DFT results

According to a mean-field microkinetic model on optB88-vdW//rev-vdW-DF2 (worse than guessing on published processes), thermal atomic layer deposition of molybdenum on Mo(110) from alternating pulses of CpMo(CO)3H and O2 (doses: 10 Pa for 2 s then 100 Pa for 10 s, with 5 s purges) (remark: this model missed its lab check; the model has no sink for the precursor's carbon, so any that stays limits growth; saturation is unsure, as dense layers rebuild the surface; self-limited growth) has a net Mo growth per cycle (400 °C) of 3.6 atoms/nm².